Within PBEsol, WTiMo2C4 (Pmm2, No. 25) is found to have a bulk modulus of 331 GPa.
Within PBEsol, Zr3MoSi2 (Fmm2, No. 42) is found to have a bulk modulus of 157 GPa.
InAlTe3 (Cmc21, No. 36) was studied in HSE06+D3(BJ), where its bulk modulus equals 35 GPa.
Cu3NbS3Se (R3m) was studied in PET-MAD-S 1.6 (machine-learned potential), where its bulk modulus equals 39 GPa.
ZrScRu2Co4C2 (I4/mmm) was studied in PBEsol, where its bulk modulus equals 251 GPa.
Within PBEsol, GaIn3N3As (P3m1, No. 156) is found to have a bulk modulus of 105 GPa.
CuTl3P2Te2 (P-4m2) was studied in PET-OMat-S+D3(BJ) (machine-learned potential), where its bulk modulus equals 48 GPa.
Within PET-OMAD-S (machine-learned potential), NbAl5 (Amm2) is found to have a bulk modulus of 102 GPa.
Within GFN1-xTB (tight binding), Ge3C (R3m, No. 160) is found to have a bulk modulus of 93 GPa.
Si3Ge2Sn (I-4m2, No. 119) was studied in PBEsol, where its bulk modulus equals 74 GPa.
Sc5Ir (C2/m) was studied in PET-MAD-S 1.6 (machine-learned potential), where its bulk modulus equals 63 GPa.
CsNa2Sb (Fm-3m, No. 225) was studied in PET-OMat-S (machine-learned potential), where its bulk modulus equals 17 GPa.